{"formula": "MoS2 monolayer after addition of F at an areal density of 5.7 per square nanometre", "case": "recoil ejection of MoF6S2 from the surface, 0.5506 eV center-of-mass recoil of MoF6S2 along the outward normal, with its Mo atom 2.59 Å below the highest atom and 1 Mo-S bond to the substrate, cell area 1.40 nm², T = 0 K, one trajectory", "xc": "r2SCAN molecular dynamics", "greatest force pulling the MoF6S2 back [eV/Å]": 0.43, "rise of the MoF6S2 at the greatest force [Å]": 1.20, "angle of its flight from the normal (as the MoF6S2 comes clear) [degrees]": 10, "kinetic energy of its lateral motion (as the MoF6S2 comes clear) [eV]": 0.00, "kinetic energy of its rotation and vibration (as the MoF6S2 comes clear) [eV]": 0.02, "kinetic energy of the slab (as the MoF6S2 comes clear) [eV]": 0.06}